monoclinic CaSc$_{5}$Se$_{6}$ [C2/m] was studied in r2SCAN, where its ε$_{2}$^inter(0.5 eV) equals 58, its ε$_{2}$^inter(0.75 eV) equals 11, its ε$_{2}$^inter(1 eV) equals 4.5, its ε$_{2}$^inter(1.25 eV) equals 2.9, its ε$_{2}$^inter(1.5 eV) equals 2.5 and its ε$_{2}$^inter(2 eV) equals 1.8.